DFT results

At the r²SCAN+U, at the ground state's structure level, NaBaThF7 in #11 shows an estimated depth of the Eu²⁺ 5d level below the conduction band minimum of 0.21 eV.
According to r²SCAN+U, at the ground state's structure, matlockite-type strontium fluorobromide in #129 has an estimated depth of the Eu²⁺ 5d level below the conduction band minimum of 0.50 eV.
According to r²SCAN+U, at the ground state's structure, Ca(N3)2 in Fddd has an estimated depth of the Eu²⁺ 5d level below the conduction band minimum of 0.44 eV.
According to r²SCAN+U, at the ground state's structure, rubidium tetrafluoroborate in #62 has an estimated depth of the Eu²⁺ 5d level below the conduction band minimum of 1.44 eV.
According to r²SCAN+U, at the ground state's structure, RbBaH3 in R-3 has an estimated depth of the Eu²⁺ 5d level below the conduction band minimum of 0.72 eV.
According to r²SCAN+U, at the ground state's structure, barium bromide chloride in #129 has an estimated depth of the Eu²⁺ 5d level below the conduction band minimum of 1.29 eV.
At the r²SCAN+U, at the ground state's structure level, potassium hexafluorosilicate in #166 shows an estimated depth of the Eu²⁺ 5d level below the conduction band minimum of 0.94 eV.
According to r²SCAN+U, at the ground state's structure, potassium sodium hexafluorosilicate in #216 has an estimated depth of the Eu²⁺ 5d level below the conduction band minimum of 1.00 eV.